Calculated properties

bare (111)-oriented platinum surface, ordered monolayer of the phosphonic acid C6H7O3P (R-PO(OH)2 → RPO3* + H2, R = phenyl), Γ = 3.75 molecules nm⁻², 1/cell by rev-vdW-DF2 => mean number of bonds to the surface 3 per molecule, mean bond length from the molecule's O to the surface's Pt 2.08 Å